Task: estimate the MACE-MPA-0 (machine-learned potential) result for a (001)-oriented surface of cubic MnS2 (manganese disulphide) [Pa-3] (10.9 Å film).
Answer: surface energy per unit area 0.77 J m-2